Computed values

We ran r²SCAN on a Zn atom (bonded to 5 O; 2.15 Å from the defect) at an O vacancy with two H 3.6 and 3.9 Å away (charge +2; as one H on metal and a hydroxyl; the missing O was bonded to 1 In and 3 Zn; the metals nearest to the vacant site are Zn at 1.7 Å, Zn at 2.2 Å, Zn at 2.2 Å, In at 2.5 Å and Zn at 3.0 Å) in amorphous In-Ga-Zn-O (In:Ga:Zn = 2:1:3) (remark: not checked against measurements; a learned potential made the glass; without the cell's charged background, about 0.2 eV higher per unit of positive charge; with the core hole its sign may differ) and found that its initial-state contribution to the Zn 1s binding energy shift from the average over Zn atoms in the defect-free film is 0.11 eV and its initial-state Zn 1s core-level binding energy shift relative to the same atom in the defect-free structure is -0.10 eV. When a Zn atom (bonded to 3 O; to 4 O without the defect; 3.51 Å from the defect) at an O vacancy holding one H (charge -1; as H on metal; the missing O was bonded to 1 In and 3 Zn; nearest metals Zn at 1.9 Å, Zn at 2.0 Å, Zn at 2.1 Å, In at 2.6 Å and Zn at 3.1 Å) in amorphous InZnO_x (In/Zn = 1/5) is calculated with r²SCAN (remark: not checked against measurements; a learned potential made the glass; metals trap two of the electrons, and in HSE06 such forms are almost never as stable as charge +1; without the cell's charged background, about 0.2 eV higher per unit of positive charge; with the core hole its sign may differ), the initial-state contribution to the Zn 1s binding energy shift from the average over Zn atoms in the defect-free film is 0.76 eV and the initial-state Zn 1s core-level binding energy shift relative to the same atom in the defect-free structure is 0.45 eV. When a Zn atom (bonded to 4 O; 3.42 Å from the defect) at an O vacancy with one H 2.6 Å away (charge -1; as H on metal; the missing O was bonded to 2 In and 1 Zn; the metals nearest to the vacant site are In at 1.5 Å, In at 1.9 Å, Zn at 3.3 Å, Zn at 3.4 Å and Zn at 3.5 Å) in a-InGaZnO4 (low density, 5.53 g/cc) is calculated with r²SCAN (remark: not checked against measurements; a learned potential made the glass; the structure isn't a minimum in HSE06; metals trap two of the electrons, and in HSE06 such forms are almost never as stable as charge +1; without the cell's charged background, about 0.2 eV higher per unit of positive charge; with the core hole its sign may differ), the initial-state contribution to the Zn 1s binding energy shift from the average over Zn atoms in the defect-free film is 0.17 eV and the initial-state Zn 1s core-level binding energy shift relative to the same atom in the defect-free structure is 0.50 eV. We ran r²SCAN on a Zn atom (bonded to 3 O; to 4 O without the defect; 1.72 Å from the defect) (the higher in shift of 2 such) at an O vacancy (charge 0; the missing O was bonded to 1 Ga and 3 Zn; nearest metals Ga at 1.4 Å, Zn at 1.7 Å, Zn at 1.7 Å, Zn at 2.3 Å and Zn at 3.3 Å) in amorphous In-Ga-Zn-O (In:Ga:Zn = 1:1:2) (remark: not checked against measurements; a learned potential made the glass; with the core hole its sign may differ) and found that its initial-state contribution to the Zn 1s binding energy shift from the average over Zn atoms in the defect-free film is 0.75 eV and its initial-state Zn 1s core-level binding energy shift relative to the same atom in the defect-free structure is 0.90 eV. When a Zn atom (bonded to 4 O; 2.58 Å from the defect) at interstitial H (charge -1; as H on metal; nearest metals In at 1.8 Å, Zn at 2.5 Å, Zn at 2.6 Å, Zn at 2.7 Å and Zn at 3.2 Å) in amorphous InZnO_x (In/Zn = 1/3) is calculated with r²SCAN (remark: not checked against measurements; a learned potential made the glass; usually not the lowest form at this charge; without the cell's charged background, about 0.2 eV higher per unit of positive charge; with the core hole its sign may differ), the initial-state contribution to the Zn 1s binding energy shift from the average over Zn atoms in the defect-free film is -0.33 eV and the initial-state Zn 1s core-level binding energy shift relative to the same atom in the defect-free structure is -0.10 eV. When a Zn atom (bonded to 4 O; to 5 O without the defect; 2.62 Å from the defect) at an O vacancy with one H 2.1 Å away (charge -1; as H on metal; the missing O was bonded to 2 In and 2 Zn; the metals nearest to the vacant site are In at 1.4 Å, Zn at 2.2 Å, Zn at 2.6 Å, Zn at 2.7 Å and In at 2.7 Å) in amorphous In-Ga-Zn-O (In:Ga:Zn = 5:1:6) is calculated with r²SCAN (remark: not checked against measurements; a learned potential made the glass; the structure isn't a minimum in HSE06; it may ionize in a larger cell; metals trap two of the electrons, and in HSE06 such forms are almost never as stable as charge +1; without the cell's charged background, about 0.2 eV higher per unit of positive charge; with the core hole its sign may differ), the initial-state contribution to the Zn 1s binding energy shift from the average over Zn atoms in the defect-free film is 0.35 eV and the initial-state Zn 1s core-level binding energy shift relative to the same atom in the defect-free structure is 0.25 eV. When a Zn atom (bonded to 3 O and 1 H; to 4 O without the defect; 1.94 Å from the defect) at an O vacancy holding one H (charge +1; as H on metal; the missing O was bonded to 1 Ga and 3 Zn; nearest metals Ga at 1.8 Å, Zn at 2.0 Å, Zn at 2.3 Å, Zn at 3.1 Å and Ga at 3.4 Å) in amorphous GaZnO_x (Ga/Zn = 1/2) is calculated with r²SCAN (remark: not checked against measurements; a learned potential made the glass; includes a lasting rearrangement of the glass; without the cell's charged background, about 0.2 eV higher per unit of positive charge; with the core hole its sign may differ), the initial-state contribution to the Zn 1s binding energy shift from the average over Zn atoms in the defect-free film is 0.74 eV and the initial-state Zn 1s core-level binding energy shift relative to the same atom in the defect-free structure is 0.83 eV. We ran r²SCAN on a Zn atom (with a share of the trapped electrons; neighbours O at 1.90, 2.03 and 2.09 Å; nearest metal Zn at 2.43 Å; 2.95 Å from the defect) at interstitial H (charge -1; as a hydroxyl; nearest metals Zn at 2.5 Å, Zn at 2.5 Å, In at 2.7 Å, In at 2.9 Å and Zn at 3.0 Å) in amorphous InZnO_x (In/Zn = 1/2) (remark: not checked against measurements; a learned potential made the glass; it may ionize in a larger cell; metals trap two of the electrons, and in HSE06 such forms are almost never as stable as charge +1; includes a lasting rearrangement of the glass; without the cell's charged background, about 0.2 eV higher per unit of positive charge; with the core hole its sign may differ) and found that its initial-state contribution to the Zn 1s binding energy shift from the average over Zn atoms in the defect-free film is 0.64 eV and its initial-state Zn 1s core-level binding energy shift relative to the same atom in the defect-free structure is 0.35 eV. When a Zn atom (bonded to 4 O; 3.77 Å from the defect) at interstitial H (charge -1; as a hydroxyl; nearest metals Zn at 2.3 Å, Zn at 2.3 Å, Ga at 2.4 Å, Zn at 2.4 Å and Zn at 2.6 Å) in amorphous GaZnO_x (Ga/Zn = 1/5) is calculated with r²SCAN (remark: not checked against measurements; a learned potential made the glass; it may ionize in a larger cell; metals trap two of the electrons, and in HSE06 such forms are almost never as stable as charge +1; without the cell's charged background, about 0.2 eV higher per unit of positive charge; with the core hole its sign may differ), the initial-state contribution to the Zn 1s binding energy shift from the average over Zn atoms in the defect-free film is -0.13 eV and the initial-state Zn 1s core-level binding energy shift relative to the same atom in the defect-free structure is -0.11 eV. When a Zn atom (bonded to 5 O; 3.69 Å from the defect) at an O vacancy holding two H (charge +2; as one H on metal and a hydroxyl; the missing O was bonded to 4 In; nearest metals In at 2.1 Å, In at 2.3 Å, In at 2.3 Å, In at 2.6 Å and Ga at 3.5 Å) in amorphous In-Ga-Zn-O (In:Ga:Zn = 3:1:2) is calculated with r²SCAN (remark: not checked against measurements; a learned potential made the glass; without the cell's charged background, about 0.2 eV higher per unit of positive charge; with the core hole its sign may differ), the initial-state contribution to the Zn 1s binding energy shift from the average over Zn atoms in the defect-free film is -0.01 eV and the initial-state Zn 1s core-level binding energy shift relative to the same atom in the defect-free structure is 0.14 eV.